Calculated properties

α-cristobalite SiO2 (101) with a trimethylsiloxy grafting density of 2.4 nm⁻² and a surface OH density of 2.4 nm⁻², C atom (in a molecule with no bond to the surface; bonded to 3 H and C) of intact adsorbed Si(nPr)(OMe)3, coverage 0.61 per nm²; r²SCAN ΔSCF on r²SCAN+rVV10 geometries (remark: its lab check passed, but had no case like this; one of several forms of this termination); core-level C 1s binding energy (from the vacuum level of the adsorbate-free surface, calibrated to one measured line): 290.09 eV
Ru(0001) with one hcp-bound O atom per four top-layer Ru atoms (2×2 periodicity), C atom (in C12H9Co2O6; bonded to O and Co, and to O and Ru of the surface) of reacted dicobalt hexacarbonyl tert-butylacetylene (split into C12H9Co2O6 (on O and Ru) and H (on Ru)), coverage 0.57 per nm²; RPBE ΔSCF on r²SCAN+rVV10 geometries (remark: its lab check passed, but had no case like this; other products may be lower); core-level C 1s binding energy (from the Fermi level, calibrated to one measured line): 286.34 eV
clean monoclinic HfO2(-111) slab, C atom (in C2H6N; bonded to 3 H and N; one of 4 alike) of the adsorbed product of the step Hf(NMe2)3* → Hf(NMe2)2* + NMe2* (earlier: Hf(NMe2)4 dissociates at its bond to NMe2), coverage 0.76 per nm²; PBEsol ΔSCF on r²SCAN+rVV10 geometries (remark: its lab check passed, but had no case like this; the product may have lower forms); core-level C 1s binding energy (from the vacuum level of the adsorbate-free surface, calibrated to one measured line): 290.17 eV
hydroxyl-covered monoclinic ZrO2(-111) with a bridging OH density of 4.5 × 10¹⁴ cm⁻², C atom (bonded to 2 H, N and C) of intact adsorbed (3-aminopropyl)triethoxysilane, coverage 0.75 per nm²; HSE06 ΔSCF on r²SCAN+rVV10 geometries (remark: its lab check passed, but had no case like this; a bond of the surface opens); core-level C 1s binding energy (from the vacuum level of the adsorbate-free surface, calibrated to one measured line): 290.63 eV
bare Mo(110), C atom (in C10H9Ni; bonded to H and 2 C, and to Mo of the surface; one of 3 alike) of reacted NiCp2 (split into C10H9Ni (on Mo) and H (on Mo)), coverage 0.89 per nm²; PBEsol ΔSCF on r²SCAN+rVV10 geometries (remark: its lab check passed, but had no case like this; other products may be lower); core-level C 1s binding energy (from the Fermi level, calibrated to one measured line): 283.99 eV
F-covered AlN(0001) (3 F per 4 topmost Al), C atom (bonded to 3 H and C) of intact adsorbed EtOH, coverage 1.00 per nm²; r²SCAN ΔSCF on r²SCAN+rVV10 geometries (remark: its lab check passed, but had no case like this; the slab has an unscreened polarization field; the slab's own field lowers the top's lines by roughly 0.55 eV against the substrate's; a bond of the surface opens); core-level C 1s binding energy (from the vacuum level of the adsorbate-free surface, calibrated to one measured line): 290.72 eV
adsorbate-free Cu (111) facet, C atom (bonded to H and 2 C) of intact adsorbed 2,2,6,6-tetramethyl-3,5-heptanedione (enol), coverage 0.67 per nm²; r²SCAN ΔSCF on r²SCAN+rVV10 geometries (remark: its lab check passed, but had no case like this); core-level C 1s binding energy (from the Fermi level, calibrated to one measured line): 284.33 eV
bare β-Si3N4(0001), C atom (in C8H19N2Si; bonded to 3 H and C; one of 6 alike) of reacted SiH2(NHtBu)2 (split into C8H19N2Si (on N and Si), H (on Si) and 2 × H (on N)), coverage 0.67 per nm²; HSE06 ΔSCF on r²SCAN+rVV10 geometries (remark: its lab check passed, but had no case like this; the surface is metastable, as it has a lower form; other products may be lower); core-level C 1s binding energy (from the vacuum level of the adsorbate-free surface, calibrated to one measured line): 289.83 eV
Si(100)-(2×1), with one Cl on each dimer atom, C atom (in CH2O; bonded to 2 H and O, and to Si of the surface) of reacted HCHO (inserted into a surface Si-Si bond), coverage 0.85 per nm²; r²SCAN ΔSCF on r²SCAN+rVV10 geometries (remark: other products may be lower); core-level C 1s binding energy (from the vacuum level of the adsorbate-free surface, calibrated to one measured line): 290.92 eV
distorted, bare (100) slab of cubic TaN, C atom (bonded to H and 2 C, and to Ta of the surface; C-C 1.45 to 1.46 Å, C-surface Ta 2.36 Å; one of 2 alike) of intact adsorbed CoCp2, coverage 0.65 per nm²; RPBE ΔSCF on r²SCAN+rVV10 geometries (remark: its lab check passed, but had no case like this; the thin slab distorts; the surface is metastable, as it has a lower form; partly dissociated, with a bond stretched by over 18%; the slab is probably too thin, so it may be 0.4 eV off); core-level C 1s binding energy (from the Fermi level, calibrated to one measured line): 284.06 eV
adsorbate-free Ir (111) facet, C atom (in C2H5; bonded to 3 H and C; one of 2 alike) of reacted GaEt3 (split into C2H5Ga (on Ir) and 2 × C2H5 (on Ir)), coverage 0.98 per nm²; RPBE ΔSCF on r²SCAN+rVV10 geometries (remark: its lab check passed, but had no case like this; other products may be lower); core-level C 1s binding energy (from the Fermi level, calibrated to one measured line): 283.73 eV
hydroxylated alpha-phase Al2O3 (0001) with 15.3 × 10¹⁴ bridging OH groups per cm², C atom (in C7H11NZr; bonded to 3 H and N; one of 2 alike) of the adsorbed product of the step O-H* + O-Zr(C5H5)(NMe2)2* → (O)2Zr(C5H5)(NMe2)* + HNMe2 (earlier: ZrCp(NMe2)3 binds at O-H and loses NMe2 as HNMe2), coverage 0.73 per nm²; PBEsol ΔSCF on r²SCAN+rVV10 geometries (remark: its lab check passed, but had no case like this; the product may have lower forms); core-level C 1s binding energy (from the vacuum level of the adsorbate-free surface, calibrated to one measured line): 289.42 eV